zinc-blende aluminum monophosphide | PBE | E$_{form}$ -0.64 eV atom⁻¹ [measured: formation enthalpy -164.4 kJ/mol (cubic, 298 K)]
SnWO$_{5}$ (Pmc2$_{1}$, no. 26) | PBE | electron effective mass m* 0.54 m_0
Au$_{2}$CdSiS$_{4}$ (I$\bar{4}$2m, no. 121), at 4 GPa | PBE0@PBE | calculated bandgap energy 1.81 eV
GePb4C5 (R3m) | MACE-MPA-0 (machine-learned potential) (remark: doubtful: it includes the strain energy of another functional's geometry) | E$_{form}$ 1.22 eV atom⁻¹
CdO (Fm-3m) | PBEsol | D$_{calc}$ 8.197 g cm⁻³ | avg. NN distance r$_{NN}$ 2.352 Å | unit-cell parameter a 4.703 Å | average distance from the Cd site to its 6 nearest neighbors 2.352 Å [measured: density 8.192 g/cm³ (cubic), a = 4.695 Å (NaCl type, slightly oxygen-deficient, about CdO0.995)]
Li$_{4}$Cu$_{3}$FeF$_{12}$ (P$\bar{1}$, no. 2) | r²SCAN | maximum site-projected spin moment 4.240 μ_B
CoAl (Pmm2), started as Pmm2 | PBEsol | electronic DOS in a window of about ±0.2 eV centered on the Fermi energy 0.797 states/eV per atom | spin polarisation near the Fermi level -43.67 % | maximum site-projected spin moment 1.268 μ_B
LiCaAlF6 (P-31c), +1.5% biaxial strain in the (0001) plane | PET-OMat-S (machine-learned potential) | strain-induced change in total energy 1.717 meV/atom | average of the two in-plane principal stresses (tension taken as positive) 1.498 GPa
Na$_{2}$CaCrF$_{7}$ (Ima2, no. 46) | PBE+U | volume 15.3 Å^3/atom
Sr$_{2}$NbTiO$_{6}$ (P4/mmm, no. 123), -0.5% biaxial strain in the (001) plane | PBEsol | unit-cell parameter a 5.563 Å | c lattice constant 3.981 Å | D$_{calc}$ 5.554 g cm⁻³ | avg. NN distance r$_{NN}$ 2.130 Å | shortest Nb–neighbor distance in the first coordination shell 1.979 Å | longest Nb bond length in the first coordination shell 1.990 Å
CsTlF$_{3}$ (Fm$\bar{3}$m, no. 225), -1.6% biaxial strain in the (110) plane | PET-OMAD-S (machine-learned potential) | strain-induced change in total energy 1.716 meV/atom | average of the two in-plane principal stresses (tension taken as positive) -0.833 GPa
Sr2TiRuO6 (P4/mmm) | revTPSS (remark: doubtful) | magnetic moment 0.07 Bohr magnetons per atom